First-principles data

Q: What does HSE06 at r2SCAN's lattice give for N on O's site next to Zn on Cu's site in Cu2O [Pn-3m] (charge 0, C3v symmetry)?
A: The mean distance from N to 3 Cu neighbours (for the defect's N) is 1.822 Å.